Calculations on a Ga atom (neighbours O at 1.83, 1.83 and 1.86 Å; H at 1.67 Å; nearest metal In at 3.03 Å; 1.67 Å from the defect) at an O vacancy holding two H (charge +2; as one H on metal and a hydroxyl; the missing O was bonded to 2 In, 1 Ga and 1 Zn; nearest metals Ga at 1.7 Å, Zn at 2.0 Å, In at 2.6 Å, In at 2.9 Å and Ga at 3.1 Å) in amorphous InGaZnO4 of low density (5.53 g/cm³) with DFT-r2SCAN (remark: not checked against measurements; a learned potential made the glass; without the cell's charged background, about 0.2 eV higher per unit of positive charge; with the core hole its sign may differ) yield an initial-state Ga 1s binding-energy shift (relative to its element's mean in the defect-free film) of 0.73 eV and an initial-state Ga 1s binding-energy shift (relative to the same atom without the defect) of 0.46 eV. With PBEsol on HSE06 geometries, we obtain for the phosphorus–carbon complex (P_Si–C_O) in alpha-quartz silicon dioxide (charge 0, spin 1/2, about C1 symmetry, nucleus: Si with 3 O at 1.62 to 1.63 Å and 1 C at 1.77 Å, 1.77 Å from the atom with the most spin) (remark: the isotropic part lacks core polarization) an isotropic ²⁹Si hyperfine coupling a of 40.3 MHz and an axial ²⁹Si hyperfine coupling b (A∥ = a + 2b) of -2.03 MHz. Calculations on an O atom (bonded to 4 Zn at 1.91 to 2.09 Å) in amorphous In-Ga-Zn oxide (In:Ga:Zn = 1:3:6) (defect-free, quenched sample 4) with LAK on r2SCAN geometries (remark: such values missed their lab check; a learned potential made the glass) yield a quadrupole coupling C_Q of ¹⁷O of 0.99 MHz. Calculations on yttrium-doped Hf0.5Zr0.5O2 in the polar Pca2_1 phase, Y on 6.25% of cation sites with compensating V_O on 1.56% of O sites (film orientation (111), biaxial strain +1%, one Hf15Zr15Y2O63 SQS, switching path: uniform, via tetragonal) with DFT-PBEsol (remark: not checked against measurements) yield a switching barrier of 41.6 meV per formula unit, an energy of the reversed state relative to the start, with the dopants left in place of 12.6 meV per formula unit and a spontaneous polarization (half the charge switched along c) of 47.2 μC/cm².